DFT results

At the transition-state theory on HSE06-D3(BJ)//r²SCAN+rVV10 level, the reaction O-Ni(iPr-amd)* + H2O + H2O → O-Ni(OH)* + HiPr-amd + H2O (co-reactant's ligand exchange; following O-H* + Ni(iPr-amd)2 → O-Ni(iPr-amd)* + HiPr-amd; the grafted Ni is bonded to one O and one OH of the surface; iPr-amd = N,N'-diisopropylacetamidinato) on α-cristobalite SiO2(101) with 4.9 single silanols per nm² (1.63 nm² cell) (remark: r2SCAN+rVV10 missed its lab check on barriers; a higher saddle may lie on the way; a spin crossing wasn't calculated; the products lie above the transition state; the reference surface isn't in its lowest form; the reference surface relaxed to a lower form) shows a log10[k(100 °C)/s⁻¹], starting from the adsorbed state of 8.2, a log10[k(200 °C)/s⁻¹], starting from the adsorbed state of 9.3, a log10[k(300 °C)/s⁻¹], starting from the adsorbed state of 10.0 and a log10[k(400 °C)/s⁻¹], starting from the adsorbed state of 10.5.